DFT results

Task: estimate the PBE result for TaTiSi2 (Cmmm, no. 65).
Answer: density of states within about 0.2 eV of the Fermi level 0.552 states/eV per atom

Task: estimate the PBE result for SnSTe (P-6m2, no. 187).
Answer: density of states within about 0.2 eV of the Fermi level 0.416 states/eV per atom

Task: estimate the r2SCAN result for Fe4C2AsCl (P-6m2, no. 187).
Answer: density of states within about 0.2 eV of the Fermi level 0.468 states/eV per atom, spin polarisation near the Fermi level -38.80 % and largest spin moment on one atom 2.411 μB

Q: What does rSCAN give for HfZrRu3N5 (Imm2, no. 44)?
A: The density of states within about 0.2 eV of the Fermi level is 0.403 states/eV per atom.

Q: What does r2SCAN give for W2AgPt (Pmm2, no. 25)?
A: The density of states within about 0.2 eV of the Fermi level is 0.465 states/eV per atom and the mean Fermi velocity is 4.653 10⁵ m/s.

Q: What does LDA give for ZnSnSe2 (Imma, no. 74)?
A: The density of states within about 0.2 eV of the Fermi level is 0.281 states/eV per atom.

Task: estimate the optB86b-vdW result for HfTa3Si2Ge2 (Pm, no. 6).
Answer: density of states within about 0.2 eV of the Fermi level 0.572 states/eV per atom

Q: What does PBE give for Au3CdPb (P3m1, no. 156)?
A: The density of states within about 0.2 eV of the Fermi level is 0.289 states/eV per atom.

Q: What does PBE give for Sr2HfTaO6 (P4/mmm)?
A: The density of states within about 0.2 eV of the Fermi level is 0.237 states/eV per atom.

Q: What does PBEsol give for Fe7Pd (Cmmm, no. 65) (-1% uniaxial deformation along [100])?
A: The density of states within about 0.2 eV of the Fermi level is 0.921 states/eV per atom, the spin polarisation near the Fermi level is 3.02 % and the largest spin moment on one atom is 2.684 μB.

Task: estimate the LDA result for IrCu2Al3 (Cmmm, no. 65).
Answer: density of states within about 0.2 eV of the Fermi level 0.239 states/eV per atom

Task: estimate the LDA result for Cu3GeO4 (Cm, no. 8) (in the Sn3GeO4 lattice).
Answer: density of states within about 0.2 eV of the Fermi level 0.752 states/eV per atom and largest spin moment on one atom 0.000 μB

Q: What does PBEsol give for Sr2ZrRuO6 (Amm2, no. 38) (under an applied pressure of 2 GPa)?
A: The density of states within about 0.2 eV of the Fermi level is 0.423 states/eV per atom, the spin polarisation near the Fermi level is 9.31 % and the largest spin moment on one atom is 0.543 μB.

Q: What does PBE give for TaVC2 (R-3m, no. 166)?
A: The density of states within about 0.2 eV of the Fermi level is 0.389 states/eV per atom and the mean Fermi velocity is 5.084 10⁵ m/s.

Task: estimate the LDA result for TaMoSe4 (P-6m2, no. 187) (biaxial ε∥ = +2.4%, (0001) plane).
Answer: density of states within about 0.2 eV of the Fermi level 0.454 states/eV per atom, energy relative to the unstrained cell 16.08 meV/atom and mean in-plane stress, positive in tension 5.175 GPa

Task: estimate the MS2 result for ZrTiVSi3 (Amm2, no. 38) (+2.25% shear deformation between [001] and [010]).
Answer: density of states within about 0.2 eV of the Fermi level 0.412 states/eV per atom

Task: estimate the r2SCAN result for HfTaCSi (R3m, no. 160) (under an applied pressure of 10 GPa).
Answer: density of states within about 0.2 eV of the Fermi level 0.590 states/eV per atom and mean Fermi velocity 4.409 10⁵ m/s

Task: estimate the PBEsol result for YPdCd (F-43m, no. 216) (remark: doubtful).
Answer: density of states within about 0.2 eV of the Fermi level 0.582 states/eV per atom

Task: estimate the r2SCAN result for Co2Ni2Cu (R-3m, no. 166).
Answer: density of states within about 0.2 eV of the Fermi level 0.899 states/eV per atom, spin polarisation near the Fermi level -70.34 % and largest spin moment on one atom 1.945 μB

Q: What does PBE give for B2 AlCo (Pm-3m, no. 221) (remark: doubtful)?
A: The density of states within about 0.2 eV of the Fermi level is 0.447 states/eV per atom.

Task: estimate the revPBE result for fcc Fe (Fm-3m, no. 225) (remark: not the ground state).
Answer: density of states within about 0.2 eV of the Fermi level 1.731 states/eV per atom, mean Fermi velocity 3.246 10⁵ m/s, spin polarisation near the Fermi level 31.28 %, elastic constant C11 -394.6 GPa, elastic constant C12 -337.2 GPa and elastic constant C44 137.3 GPa
When Fe (Fm-3m) is measured, the C11 is 154 GPa (fcc, 1428 K), the C12 is 122 GPa (fcc, 1428 K) and the C44 is 77 GPa (fcc, 1428 K).

Task: estimate the PBE+D3(BJ) result for PdNb2S3Se3 (Cm, no. 8).
Answer: density of states within about 0.2 eV of the Fermi level 0.175 states/eV per atom

Q: What does rSCAN give for bcc W (remark: doubtful)?
A: The density of states within about 0.2 eV of the Fermi level is 0.403 states/eV per atom.

Task: estimate the PBEsol result for MnCo6Pt (P4/mmm, no. 123) (remark: doubtful).
Answer: density of states within about 0.2 eV of the Fermi level 1.135 states/eV per atom, spin polarisation near the Fermi level -54.09 % and largest spin moment on one atom 2.493 μB

Q: What does PBE+D3(BJ) give for SbVCl4I4 (Pmmm, no. 47)?
A: The density of states within about 0.2 eV of the Fermi level is 0.386 states/eV per atom, the spin polarisation near the Fermi level is 34.44 % and the largest spin moment on one atom is 1.046 μB.

Task: estimate the PBE result for TiNiSi2 (P4/mmm, no. 123) (biaxial ε∥ = -0.75%, (110) plane).
Answer: density of states within about 0.2 eV of the Fermi level 0.471 states/eV per atom and mean Fermi velocity 4.107 10⁵ m/s

Q: What does PBEsol give for Ni2Pt (Immm) (on the lattice of Ru2Pt)?
A: The density of states within about 0.2 eV of the Fermi level is 1.755 states/eV per atom, the mean Fermi velocity is 2.395 10⁵ m/s, the spin polarisation near the Fermi level is -76.11 %, the largest spin moment on one atom is 0.766 μB, the Drude plasma energy (mean over directions) is 5.817 eV and the resistivity times mean free path, ρλ (mean over directions) is 5.533 10⁻¹⁶ Ω m².

Q: What does PBE give for B2 YMg (Pm-3m, no. 221)?
A: The density of states within about 0.2 eV of the Fermi level is 1.257 states/eV per atom and the mean Fermi velocity is 2.959 10⁵ m/s.

Q: What does PBEsol give for PbTi2HfO6 (P4/mmm, no. 123) (in the BaTi2HfO6 lattice)?
A: The density of states within about 0.2 eV of the Fermi level is 0.605 states/eV per atom.

Task: estimate the PBEsol result for KLaZrBiO6 (F-43m, no. 216).
Answer: density of states within about 0.2 eV of the Fermi level 0.218 states/eV per atom

Task: estimate the SCAN result for PtPdSi2 (Pmn21, no. 31) (-3% uniaxial deformation along [100]).
Answer: density of states within about 0.2 eV of the Fermi level 0.268 states/eV per atom

Q: What does PBE give for PbSi3 (R3m, no. 160) (in the SnSi3 lattice)?
A: The density of states within about 0.2 eV of the Fermi level is 0.112 states/eV per atom.